Simulation summary

(111) SrV₂O₅ surface [Pmmn] by r2SCAN+rVV10 -> surface energy σ 1.02 J m⁻²